With r2SCAN+rVV10, we obtain for WSi2N4 in P63/mmc a volume of 10.4 Å³ per atom.
Calculations on CsLaCo2Ni2Ge4 in P-4m2 with DFT (r2SCAN) yield a bulk modulus of 50 GPa.
Calculations on the (110) surface of BaPbSe2 in C2/c with DFT (r2SCAN) yield a surface energy of 0.32 J/m².
Calculations on Tl2S3 (thallium(III) sulfide) in P3m1 with DFT (r2SCAN) yield a volume of 26.4 Å³ per atom.